Calculated properties

With DFT (PBEsol), we obtain for Li1 Pd2 Sc1 (space group P4/mmm) a speed of sound (shear waves, polycrystal) of 2.446 km s⁻¹ and a Debye temperature from elastic constants of 329.8 K.

Calculations on HfTiCN (space group I41md) with PBEsol+DMFT yield a maximum PM-phase persistent d-shell moment of 0.070 Bohr magnetons, a max. instantaneous d moment of 1.480 Bohr magnetons and a m*/m_band of 1.101.